Calculated properties

Calculations on cadmium metastannate (space group R3m) with MACE-MPA-0 (machine-learned potential) yield an elastic constant C11 of 128.3 GPa, an elastic constant C12 of 157.2 GPa, an elastic constant C13 of 96.54 GPa, an elastic constant C33 of 202.6 GPa and an elastic constant C44 of 20.04 GPa.
Calculations on MnFeCo2 (space group Imm2) (-1.2% biaxial strain in the (001) plane) with PBEsol yield a net magnetic moment of 2.11 μB/atom.
With PBEsol, we obtain for GeO$_{8}$SiW$_{2}$ (space group Cmm2) a formation energy of -1.99 eV/atom.
With PBE+D3(BJ), we obtain for defect chalcopyrite mercury selenogallate (space group I-4) (-3% biaxial strain in the (110) plane) a mean electron effective mass of 0.11 m_e.
Calculations on GaIn$_{3}$N$_{4}$ (space group Cm) (+1.2% biaxial strain in the (001) plane) with GFN1-xTB (tight binding) yield a volume of 16.3 Å³/atom.
With PET-MAD-S 1.6+D3(BJ) (machine-learned potential), we obtain for GaAlAs2 (space group P3m1) a bulk modulus of 70 GPa.
Calculations on Hf$_{2}$N$_{5}$NbW$_{2}$ (space group Cm) with LDA yield a formation energy of -1.54 eV/atom.
Calculations on Al$_{4}$BiP$_{3}$ (space group Amm2) with GFN1-xTB (tight binding) (remark: without LO-TO splitting) yield a highest zone-center phonon frequency of 345 cm-1.
Calculations on a sheet of TiSSe with LDA yield a work function of 5.66 eV.
With LDA, we obtain for SnGe6Pb (space group P3m1) (+1.5% biaxial strain in the (0001) plane) a strain normal to the (0001) plane of -0.809 %.
Calculations on Au6GaAlH12 (space group R-3m) (at 2 GPa) with rev-vdW-DF2 yield a lattice constant a of 6.516 Å, a lattice constant c of 20.50 Å, a density of 8.530 g/cm³, a mean distance to the nearest neighbour of 1.854 Å, a shortest distance from Ga to its first shell of neighbours of 2.358 Å and a longest distance from Ga to its first shell of neighbours of 2.522 Å.
Calculations on TaSeS (space group P-6m2) with PBE+D3(BJ) yield a volume of 20.1 Å³/atom.
Calculations on NbWV2O8 (space group P2/m) (-0.75% uniaxial strain along [100]) with MACE-MPA-0 (machine-learned potential) (remark: doubtful: it relaxed to a cell whose proportions differ from the given one's by over 8%) yield a volume of 11.6 Å³/atom.
Calculations on FeCo3B4 (space group Cm) with MACE-MPA-0 (machine-learned potential) yield a bulk modulus of 246 GPa.
Calculations on Co$_{4}$GeMn$_{2}$Sb (space group R-3m) (-2% biaxial strain in the (0001) plane) with LDA yield a lattice constant a of 3.968 Å, a lattice constant c of 20.26 Å, a density of 9.739 g/cm³, a mean distance to the nearest neighbour of 2.417 Å, a shortest distance from Ge to its first shell of neighbours of 2.398 Å and a longest distance from Ge to its first shell of neighbours of 2.420 Å.
With PBEsol, we obtain for O$_{8}$Si$_{3}$Sn (space group Immm) (remark: without LO-TO splitting) a highest zone-center phonon frequency of 912 cm-1.